First-principles data

When Li$_5$Cl$_4$Br (space group I4/mmm) is calculated with DFT (LDA), the computed largest energy gap near the Fermi level is 5.723 eV and the computed highest occupied to lowest unoccupied eigenvalue gap is 5.723 eV.
We ran SCAN on Ga2SeS (space group P-6m2) and found that its computed largest energy gap near the Fermi level is 1.587 eV and its computed highest occupied to lowest unoccupied eigenvalue gap is 1.587 eV.
When a two-dimensional (2D) nanosheet of ordered AlTe0.25Se0.25S0.5 is calculated with DFT-r2SCAN, the computed largest energy gap near the Fermi level is 1.846 eV and the computed highest occupied to lowest unoccupied eigenvalue gap is 1.846 eV.
We ran PBE0 on $\mathrm{Mo_{As}}$ in xenotime-type LuAsO$_4$ (on 1 of 8 sublattice sites) and found that its computed largest energy gap near the Fermi level is 3.429 eV, its computed highest occupied to lowest unoccupied eigenvalue gap is 2.662 eV, its total magnetization of the cell is 1 μ_B and its highest spin moment of any atom is 0.435 μ_B.
In the lab, SrTiO3 (Pm-3m) shows a band gap of 3.3 eV (perovskite). We ran DFT-r2SCAN on cubic perovskite SrTiO$_3$ and found that its computed largest energy gap near the Fermi level is 2.226 eV and its computed highest occupied to lowest unoccupied eigenvalue gap is 2.226 eV.
We ran GFN1-xTB (tight binding) on WMoSSe$_3$ (space group P3m1) and found that its computed largest energy gap near the Fermi level is 1.250 eV and its computed highest occupied to lowest unoccupied eigenvalue gap is 1.250 eV.
When $\mathrm{In_{Sn}}$ (site 1 of 2) in MgCdSn$_2$O$_6$ (space group R3) (on 1 of 8 sublattice sites) is calculated with mBJ, the computed largest energy gap near the Fermi level is 3.152 eV and the computed highest occupied to lowest unoccupied eigenvalue gap is 0.000 eV.
We ran DFT-PBEsol on $\mathrm{N_{O}}$ (site 1 of 2) in GeSiO$_4$ (space group C222$_1$) (doped with 6.25% nitrogen) and found that its computed largest energy gap near the Fermi level is 2.675 eV and its computed highest occupied to lowest unoccupied eigenvalue gap is 0.916 eV.